Computed values

* loss of one O atom from adsorbed CCCHO to the Rh(211) surface, leaving CHCC* and O*: harmonic transition-state theory on RPBE//rev-vdW-DF2 log10 of the forward rate constant in s⁻¹ (200 °C) 0.6, log10 of the forward rate constant in s⁻¹ (300 °C) 2.7, log10 of the forward rate constant in s⁻¹ (400 °C) 4.2, log10 of the backward rate constant in s⁻¹ (300 °C, per site at unit coverages) -0.3
* the reaction Ru(dmbd)(CO)2* → Ru(dmbd)(CO)* + CO* on Al-terminated RuAl(100), dmbd: 2,3-dimethylbutadiene: harmonic transition-state theory on rev-vdW-DF2 (remark: this method missed its lab check on barriers) log10 of the forward rate constant in s⁻¹ (200 °C) 6.3, log10 of the forward rate constant in s⁻¹ (300 °C) 7.2, log10 of the forward rate constant in s⁻¹ (400 °C) 7.8, log10 of the backward rate constant in s⁻¹ (300 °C, per site at unit coverages) 5.7
* *CCHCHCHO + *O → *CCHCHCO + *OH on Ru(10-11): harmonic transition-state theory on rev-vdW-DF2 (remark: this method missed its lab check on barriers) log10 of the forward rate constant in s⁻¹ (200 °C, per site at unit coverages) -0.9, log10 of the forward rate constant in s⁻¹ (300 °C, per site at unit coverages) 1.6, log10 of the forward rate constant in s⁻¹ (400 °C, per site at unit coverages) 3.3, log10 of the backward rate constant in s⁻¹ (300 °C, per site at unit coverages) 2.6
* SiF2N(CH3)2* decomposition to SiFN(CH3)2* + F* on the Si termination of C49-TiSi2(021) in the a < c < b cell setting: harmonic transition-state theory on optB88-vdW//rev-vdW-DF2 (remark: the same calculation in rev-vdW-DF2 missed its lab check on barriers) log10 of the forward rate constant in s⁻¹ (200 °C) 6.8, log10 of the forward rate constant in s⁻¹ (300 °C) 7.9, log10 of the forward rate constant in s⁻¹ (400 °C) 8.7, log10 of the backward rate constant in s⁻¹ (300 °C, per site at unit coverages) 8.9
* the reaction CH3CH* → CH3C* + H* on Al-terminated Al3Ti(110): harmonic transition-state theory on rev-vdW-DF2 (remark: this method missed its lab check on barriers) log10 of the forward rate constant in s⁻¹ (200 °C) 9.2, log10 of the forward rate constant in s⁻¹ (300 °C) 9.9, log10 of the forward rate constant in s⁻¹ (400 °C) 10.4, log10 of the backward rate constant in s⁻¹ (300 °C, per site at unit coverages) 10.8
* loss of one H atom from adsorbed CH3C(N)CHO to the Cu(111) surface, leaving CH3C(N)CO* and H*: harmonic transition-state theory on optB88-vdW//rev-vdW-DF2 (remark: the same calculation in rev-vdW-DF2 missed its lab check on barriers) log10 of the forward rate constant in s⁻¹ (200 °C) 3.0, log10 of the forward rate constant in s⁻¹ (300 °C) 4.8, log10 of the forward rate constant in s⁻¹ (400 °C) 6.1, log10 of the backward rate constant in s⁻¹ (300 °C, per site at unit coverages) 9.6
* *NH3 + *F → *NH2 + *HF on Mo(321): harmonic transition-state theory on r²SCAN+rVV10//rev-vdW-DF2 (remark: the same calculation in rev-vdW-DF2 missed its lab check on barriers) log10 of the forward rate constant in s⁻¹ (200 °C, per site at unit coverages) 0.5, log10 of the forward rate constant in s⁻¹ (300 °C, per site at unit coverages) 2.5, log10 of the forward rate constant in s⁻¹ (400 °C, per site at unit coverages) 4.0, log10 of the backward rate constant in s⁻¹ (300 °C, per site at unit coverages) 9.8
* formation of HCl* and Si* from SiCl* and H* on the Si-terminated IrSi (011) facet (axis convention b < a < c): harmonic transition-state theory on rev-vdW-DF2 (remark: this method missed its lab check on barriers) log10 of the forward rate constant in s⁻¹ (200 °C, per site at unit coverages) -2.0, log10 of the forward rate constant in s⁻¹ (300 °C, per site at unit coverages) 0.7, log10 of the forward rate constant in s⁻¹ (400 °C, per site at unit coverages) 2.5, log10 of the backward rate constant in s⁻¹ (300 °C, per site at unit coverages) 9.8
* MoF3(a) → MoF2(a) + F(a) on the Si-terminated (110) face of Mo3Si: harmonic transition-state theory on RPBE//rev-vdW-DF2 (remark: further bonds break past the saddle) log10 of the forward rate constant in s⁻¹ (200 °C) 13.0, log10 of the forward rate constant in s⁻¹ (300 °C) 13.1, log10 of the forward rate constant in s⁻¹ (400 °C) 13.1, log10 of the backward rate constant in s⁻¹ (300 °C, per site at unit coverages) 9.6
* the reaction SiBr* + H* → HBr* + Si* on Si-terminated tetragonal WSi2(112): harmonic transition-state theory on r²SCAN+rVV10//rev-vdW-DF2 (remark: the same calculation in rev-vdW-DF2 missed its lab check on barriers) log10 of the forward rate constant in s⁻¹ (200 °C, per site at unit coverages) -3.6, log10 of the forward rate constant in s⁻¹ (300 °C, per site at unit coverages) -0.6, log10 of the forward rate constant in s⁻¹ (400 °C, per site at unit coverages) 1.5, log10 of the backward rate constant in s⁻¹ (300 °C, per site at unit coverages) 11.4
* reaction MeCpH* → (MeCp)* + H* on Ir(111), MeCpH: 1-methylcyclopentadiene: harmonic transition-state theory on rev-vdW-DF2 (remark: this method missed its lab check on barriers) log10 of the forward rate constant in s⁻¹ (200 °C) 8.0, log10 of the forward rate constant in s⁻¹ (300 °C) 8.9, log10 of the forward rate constant in s⁻¹ (400 °C) 9.6, log10 of the backward rate constant in s⁻¹ (300 °C, per site at unit coverages) 4.7, log10 of the reaction probability per collision from the gas (300 °C) 0.0
* the reaction SiN(C(CH3)(NCH3))(CH3)* → Me-amd* + Si* on Ni/Si-terminated NiSi(111), Me-amd: N,N'-dimethylacetamidinate: harmonic transition-state theory on r²SCAN+rVV10//rev-vdW-DF2 (remark: the same calculation in rev-vdW-DF2 missed its lab check on barriers; the surface itself rearranges) log10 of the forward rate constant in s⁻¹ (200 °C) 5.2, log10 of the forward rate constant in s⁻¹ (300 °C) 6.5, log10 of the forward rate constant in s⁻¹ (400 °C) 7.4, log10 of the backward rate constant in s⁻¹ (300 °C, per site at unit coverages) 3.8